We ran harmonic transition-state theory on rev-vdW-DF2 on Al(C₂H₅)₃(a) → Al(C₂H₅)₂(a) + C₂H₅(a) at the Al-terminated Al₃Ti(110) surface (remark: this method missed its lab check on barriers; it probably has a faster way to split; no saddle, as the path falls straight to the products; a reactant or product has no intact minimum; further bonds break past the saddle) and found that its log10 of the reverse rate constant in s⁻¹ at 300 °C, per site at unit coverages is 9.8.

When a H dopant on an As site in gallium monoarsenide (GaAs) (charge -2, H relaxed off the site, like an interstitial beside a vacancy, no free-carrier scattering, 1e20 defects/cm³) is calculated with r2SCAN + T-matrix and Boltzmann transport (remark: this method missed its lab check on dopants that give free carriers; rough, as an atom is too loosely held to be harmonic), the average defect scattering rate of 0.5 THz phonons from mass contrast alone is 0.012 ns⁻¹, the average defect scattering rate of 1 THz phonons from mass contrast alone is 0.19 ns⁻¹, the average defect scattering rate of 1.5 THz phonons from mass contrast alone is 1.1 ns⁻¹, the average defect scattering rate of 2 THz phonons from mass contrast alone is 5.3 ns⁻¹, the average defect scattering rate of 3 THz phonons from mass contrast alone is 28 ns⁻¹ and the average defect scattering rate of 4 THz phonons from mass contrast alone is 11 ns⁻¹.